crystal & case & functional & remark & relative Gibbs energy of the post-reaction complex (25 °C, separated reactants as zero) [kJ/mol] \\
\hline
aqueous-phase reaction of F⁻ with Si(SiH$_3$)F$_2$-SiH$_3$ (Si cluster model) that breaks the Si-Si bond & 2 further explicit waters, etchant at 1 mol/L, associative path & PBE0-D3(BJ)/SMD//B3LYP-D4 & this method missed its lab check & -116.0 \\
cleavage of the Si–Si bond in the Si cluster model Si(OH)$_3$-Si(SiH$_3$)$_3$ by aqueous HF$_2$⁻ & 3 further explicit waters, etchant at 1 mol/L, associative path & ωB97M-V/SMD//B3LYP-D4 & this method missed its lab check & -97.1 \\
oxidation of the Si–Ge bond in SiH(OH)$_2$-GeH$_3$ (a cluster model of SiGe) by aqueous H$_2$O$_2$ in the presence of HF & 3 further explicit waters, etchant at 1 mol/L, its parts already together, multistep oxidation & PBE0-D3(BJ)/SMD//B3LYP-D4 & this method missed its lab check & -452.0 \\
splitting of GeH(OH)$_2$-SiH$_3$ (model cluster for SiGe) at its Ge–Si bond by the OH⁻ anion together with the N(CH$_3$)$_4$⁺ cation in aqueous medium & 3 further explicit waters, etchant at 1 mol/L, its parts already together, associative path & ωB97M-V/SMD//B3LYP-D4 & this method missed its lab check & -27.6 \\